Simulation summary

Formula & Space group & Theory & VB1–VB2 splitting [eV] \\
\hline
C₁₄H₁₈Cl₂N₂O₂ & No. 2 & r2SCAN+rVV10 & 0.16 \\
Ti₃O₅(SO₃) & No. 1 & r2SCAN+U & 0.68 \\
LuSF & R-3m & r2SCAN & 0.00 \\
CsNiPS₄ & No. 140 & r2SCAN+rVV10 & 0.10 \\
SrCuAlSe3 & P21/m & r2SCAN & 0.49 \\
normal spinel magnesium gallium oxide & - & r2SCAN & 0.00 \\
Ba6Hf5S16 & I4/mmm & r2SCAN+rVV10 & 0.00 \\
Rb₃La₂InS₆ & No. 12 & r2SCAN+rVV10 & 0.00 \\
RbNa(NH2)2 & Pnma & r2SCAN+rVV10 & 0.00 \\
Nb3TeI4Cl3 & P3m1 & r2SCAN+rVV10 & 0.00 \\
RbNaMg₂Sb₂ & No. 99 & r2SCAN+rVV10 & 0.00 \\
TlCaVS₄ & No. 11 & r2SCAN+rVV10 & 0.02 \\
C14S4F8 & P21/c & r2SCAN+rVV10 & 0.00 \\
Sr₅Mo₂P₇ & No. 2 & r2SCAN+rVV10 & 0.15 \\
SrCa(SO4)2 & P-3m1 & r2SCAN & 0.03 \\
NaTl2In3Br6 & C2/m & r2SCAN+rVV10 & 0.07 \\
C₁₂H₄B₂Br₂Cl₄ & No. 15 & r2SCAN+rVV10 & 0.00 \\
C₈H₁₂Br₄ & No. 14 & r2SCAN+rVV10 & 0.00 \\
HgInSCl & No. 160 & r2SCAN+rVV10 & 2.17 \\
Rb₂Mg₂BiSb & No. 99 & r2SCAN+rVV10 & 0.00 \\
Ca₂LaNbO₆ & No. 7 & r2SCAN & 0.00 \\
PaNbO₅ & No. 17 & r2SCAN & 0.17 \\
Na₂ZrSeS₂ & No. 12 & r2SCAN & 0.00 \\
Li2AgVSe4 & I-4 & r2SCAN & 0.14 \\